Simulation summary

| formula | case | method | remark | zero-point energy term ΔZPE in the reaction barrier from the adsorbed state [eV] |
|---|---|---|---|---|
| (101) surface of α-cristobalite SiO2 with a single-silanol density of 4.9 nm⁻² | etch step (*CH2)SiF3 + HF(g) + NH3(g) → *CH3 + NH3(g) + SiF4(g) (HF breaking the last Si-C back bond, with NH3 as the proton's relay), simulation cell of 1.63 nm² | r²SCAN+rVV10 | a proton is already shared or passed in the adsorbed state; the saddle covers only a later part of the step | -0.08 |